Simulation summary

formula  space group  method  density of states within about 0.4 eV of the Fermi level [states/eV per atom]
PdAgZnAl  #129  HSEsol  0.217